Calculated properties

O2 interstitial in amorphous In-Zn oxide with a cation ratio of In:Zn = 2:1, at a site beside a void where it rests at charge 0 as a triplet O2 molecule, with O bonded to Zn at 2.18 Å, In at 2.62 Å, and O bonded to In at 2.59 Å
functional: DD-PBE0
remark: a learned potential made the glass; not checked against measurements, and a related check on crystals missed; one site in one model; includes a lasting rearrangement of the glass
acceptor level (-1/0) below E_c: 1.21 eV
double acceptor level (-2/-1) below E_c: 0.24 eV

CH2 on Ru(0001) bearing a (2×2) quarter layer of O at hcp sites, molecular adsorption, coverage 0.99 nm⁻²
functional: r2SCAN+rVV10
shortest C-Ru bond length between adsorbate and surface: 2.04 angstrom
shortest H-Ru bond length between adsorbate and surface: 1.83 angstrom
largest C-H bond length change, adsorbed minus free molecule: 0.123 angstrom

wurtzite AlN doped with 16.7% Y on the cation sites, (0001) film, 0% biaxial strain, one Al40Y8N48 SQS, single-domain
functional: LDA
remark: not checked against measurements
piezoelectric stress coefficient e33: 1.98 C/m²
piezoelectric stress coefficient e31: -0.81 C/m²
piezoelectric stress coefficient e15: -0.43 C/m²
effective thin-film piezoelectric coefficient e31,f: -1.69 C/m²

rutile TiO2, (111) film strained 50% of the way to the lattice of RuO2, space group C2/m, the ideal rutile cell's axes a ≤ b, single domain at 0 K and fixed strain
functional: LDA
remark: the same calculation in r2SCAN+rVV10 missed its lab check; its symmetry isn't settled; undoped rutile TiO2 comes out much too soft
mean static relative permittivity: 269
zero-frequency dielectric constant for E ⊥ film plane: 310
ε_a(0): 214
total (electronic + ionic) dielectric constant along b: 214
c-axis static κ: 377

Si0.5Ge0.5(100)-2×1 surface with one hydrogen atom bonded to each end of every dimer, AsH3 adsorbed, at a gas pressure of 10 Pa, in a 1.22 nm² simulation cell
functional: transition-state theory on HSE06-D3(BJ)//r2SCAN+rVV10
remark: not checked against measurements; one random arrangement of the alloy
log10 of the equilibrium site occupancy (fraction of sites) by the intact molecule at 250 °C, neglecting reactions: -7.6

cubic scandia (Ia-3, cubic), Sc-site Al, 8a site, CN = 6 (O), d_avg = 2.12 Å
functional: HSE06
remark: the carriers may be the host's own; a charge may not be stable
maximum stable charge state: 2 e

a-ZrO2 between two TiN(001) contacts (5.2 extra O/nm²), mean line of the regular O atoms 3 to 5.5 Å from the metal in the amorphous ZrO2 in a stack
functional: LAK ΔSCF on r2SCAN geometries
remark: one small model of the interface; the oxide's binding energies are probably too high
E_B(O 1s) relative to E_F, calibrated to one measured peak: 529.97 eV

Zr(NMe2)4 adsorbed on Ge(100)-(2×1), with one Cl on each dimer atom, coverage 0.78 per nm², reacted: ZrC8H24N4Cl (with Cl from the surface, on Ge)
functional: RPBE-D3//r2SCAN+rVV10
remark: not checked against measurements; other products may be lower
adsorption energy of the reacted state relative to the gas-phase molecule (negative if exothermic): -0.97 eV

reaction CuO(dmap)* → CuO* + dmap* on Cu(111), dmap: 1-dimethylamino-2-propoxide
functional: RPBE//rev-vdW-DF2
remark: this method puts whole depositions too far uphill
reaction energy E_rxn, non-interacting separate adsorbates: 0.76 eV

CaPb (P4/mmm, tetragonal)
functional: r2SCAN
remark: the lattice has imaginary phonons at 295 K in one or more functionals
a-axis lattice constant: 3.580 angstrom
length of lattice vector c: 4.595 angstrom

layered hexagonal phase of AlN with a scandium cation fraction of 8.33%, constrained to stay flat, pinned to the wurtzite polymorph's (0001) surface mesh, biaxial in-plane strain of -2%, cation disorder from a single Al44Sc4N48 SQS
functional: LDA
remark: not checked against measurements
unit-cell parameter a: 3.063 angstrom
unit-cell dimension along the c axis: 4.463 angstrom

t-phase ZrO2 (space group P42/nmc) with 3.12 cation% Mg and 6.25 cation% Ta, 0 GPa, Zr29Ta2MgO64 quasirandom supercell, single configuration
functional: LDA
remark: not checked against measurements
one third of the trace of the optical dielectric tensor: 5.57

adsorbate-free AlAs(110), reaction Sb (adatom) + As (top layer) → Sb (top layer) + As (adatom) (an adatom's exchange into the top layer), lateral cell area of 1.36 nm²
functional: rev-vdW-DF2//r2SCAN+rVV10
remark: not checked against measurements
reaction energy, E(products) − E(reactants): 0.56 eV

gas-phase reaction Rh(allyl)(CO)3 → Rh(allyl)(CO)2 + CO
functional: a collision-limit estimate on ωB97M-V//PBE0-D3(BJ)
remark: not checked against measurements; at the collision or kT/h limit
log10 of an upper bound on the high-pressure rate constant in s⁻¹ at 200 °C: 13.0
log10 of an upper bound on the high-pressure rate constant in s⁻¹ at 300 °C: 13.1
log10 of an upper bound on the high-pressure rate constant in s⁻¹ at 400 °C: 13.1

gaseous MoCp(NO), name: (cyclopentadienyl)(nitrosyl)molybdenum
functional: PBE0-D3(BJ)//ωB97X-D3(BJ)
remark: not checked against measurements
vertical detachment energy (VDE) of the anion: 1.63 eV

tantalum mononitride (P-6m2, hexagonal), Ta-site Cu
functional: r2SCAN
q_Bader(Cu): 0.48 e
Cu site moment, m(Cu): 0.0 Bohr magnetons
trace of the relaxation volume tensor: -1.8 Å^3
shortest Cu-N interatomic distance: 2.32 angstrom
shortest Cu-Ta interatomic distance: 2.81 angstrom

dehydrated a-SiO2 (1.4 free OH nm⁻², strained and exposed Si), BCl3 adsorbed, slab cell with a surface area of 1.45 nm²
functional: ωB97M-V//r2SCAN+rVV10
remark: not checked against measurements; one patch of a glass that a learned potential made; the slab has a lower form
E_ads of the molecule (negative = bound): -0.67 eV

an extra In atom in amorphous TaN, relaxed from the largest voids, mean over sites
functional: PBEsol on r2SCAN geometries
remark: not checked against measurements; a learned potential made the glass
heat of solution relative to bulk In: 1.52 eV

anatase (TiO2)_8 containing 1 substitutional Hf at Ti positions, (001)-oriented film under -2% biaxial strain, space group P-4
functional: LDA
remark: not checked against measurements
strain energy relative to the unstrained cell: 24.8 meV per formula unit
mean in-plane stress (positive for tension): -5.6 GPa

cleavage of the Mo(NH2)2–O bond in gas-phase MoO(NH2)2
functional: B2GP-PLYP-D3(BJ)//ωB97X-D3(BJ)
remark: not checked against measurements; a ground state's spin is unsure
BDE at 0 K: 6.81 eV

bulk FeCl2 (C2/m), etch reaction FeCl2(s) + 2 PMe3(g) → FeCl2(PMe3)2(g)
functional: r2SCAN+rVV10
overall reaction energy, normalised to the number of atoms removed: -0.64 eV

CH2C(CH)O* → CH2C(C)O* + H* on Pt(111)
functional: r2SCAN+rVV10//rev-vdW-DF2
remark: the same calculation in rev-vdW-DF2 missed its lab check
transition-state energy relative to the adsorbed reactant: 0.42 eV

Ir(CH2CCH2) on the Si-terminated IrSi(011) surface (axes b < a < c)
functional: rev-vdW-DF2
remark: this method missed its lab check
E_form (ref. Ir(s), CH4(g), H2(g)): 3.43 eV

B-Ta2O5 (C2/c), As on O's site, on the 8f site with 2 Ta neighbours at a mean 1.92 Å
functional: r2SCAN with HSE06 band edges
remark: an unsure finite-size correction; the host's gap is unsure; this method missed its lab check
transition level (+3/+5) above E_v: 2.81 eV
transition level (+3/+5) below E_c: 1.93 eV

H-terminated Si(110), reaction H* + H* → H2(g) (recombinative desorption) at two bonded surface atoms (Si-H and Si-H), lateral cell area of 1.25 nm²
functional: RPBE//r2SCAN+rVV10
remark: r2SCAN+rVV10 missed its lab check on barriers
ΔE‡: 2.72 eV
E_a,rev (from adsorbed products): 0.81 eV

Mo(110) bearing 0.9 terrace Br per nm², etch step *Mo + *Br → MoBr(g) (the Mo is an adatom, and takes Br from the terrace), A = 1.12 nm² per surface cell
functional: rev-vdW-DF2//r2SCAN+rVV10
remark: not checked against measurements; a higher saddle may lie on the way; a lower path may exist
kinetic barrier: 0.49 eV
reverse activation barrier relative to the adsorbed products: 0.04 eV

amorphous indium gallium zinc oxide with an atomic ratio of In:Ga:Zn = 2:1:3, O atom (of a hydroxyl; neighbours Ga at 1.90 Å (which has 4 O), In at 2.61 Å (6 O); H at 0.984 Å; 0.98 Å from the defect) at interstitial H (charge +1; as a hydroxyl; nearest metals Ga at 2.4 Å, In at 2.6 Å, In at 2.7 Å, In at 2.8 Å and In at 3.1 Å)
functional: r2SCAN
remark: not checked against measurements; a learned potential made the glass; without the cell's charged background, about 0.2 eV higher per unit of positive charge; with the core hole its sign may differ
initial-state contribution to the O 1s binding energy shift from the average over O atoms in the defect-free film: 0.75 eV
initial-state oxygen 1s core-electron binding energy minus that of the same atom without the defect: 1.12 eV

first transition state in the aqueous cleavage of the Si-C bond of SiF3-CH3 (a cluster model of a low-k organosilicate) by HF, 2 further explicit waters, etchant at 1 mol/L, associative path; at this point: Si-F forms and H transfer
functional: ωB97M-V/SMD//B3LYP-D4
Wiberg bond order between the central Si and the leaving C: 0.84
charge of the central Si in Knizia's intrinsic atomic orbital scheme: 1.97 e
IAO charge q(C) of the leaving atom: -0.94 e
Wiberg bond order (WBO) of the forming silicon–fluorine bond: 0.20

TiBr4 adsorbed on monolayer MoS2 (freestanding), molecular adsorption, coverage 0.72 nm⁻²
functional: ωB97M-V//r2SCAN+rVV10
remark: not checked against measurements
adsorption energy (negative if bound): -0.58 eV

a-HfO2 (6.7 OH/nm²), reaction O-H* + Hf(NEtMe)4 → O-Hf(NEtMe)3* + HNEtMe (Hf(NEtMe)4 = tetrakis(ethylmethylamido)hafnium) at a full inhibitor layer of (dimethylamino)trimethylsilane (bound by SiMe3(NMe2) + H* → SiC3H9* + C2H7N; 2.5 per nm²), less one molecule per cell,, at a gas pressure of 10 Pa, in a 1.19 nm² simulation cell
functional: transition-state theory on rev-vdW-DF2//r2SCAN+rVV10
remark: not checked against measurements; crowded by its periodic images; one patch of a glass that a learned potential made; the top may be a constrained point on the way into the layer; with estimated vibrations
E_a(from adsorbed state, 250 °C) in the Arrhenius rate law: 0.86 eV
lg(k/s⁻¹) for the reaction starting from the adsorbed state, 250 °C: -0.3

first saddle point on the reaction path for Si–O bond breaking by water with H3PO4 assistance in the water-solvated SiO2 model cluster Si(OH)F2-OSi(OH)3, 3 further explicit waters, etchant at 1 mol/L, associative path; at this point: Si-O forms
functional: ωB97M-V/SMD//B3LYP-D4
Wiberg bond order between the central Si and the leaving O: 0.71
charge of the central Si in Knizia's intrinsic atomic orbital scheme: 2.01 e
IAO charge q(O) of the leaving atom: -1.02 e
Wiberg bond order (WBO) of the forming silicon–oxygen bond: 0.25

zinc(II) oxide, defect pair of O-site S and a missing Zn atom, charge -2, atom: S with 3 Zn at 2.24 to 2.25 Å, part of the defect
functional: HSE06 ΔSCF on r2SCAN geometries
remark: such values missed their lab check, which had only other elements
S 2p core-level binding energy shift relative to substitutional S on the O site in charge state 0: -1.34 eV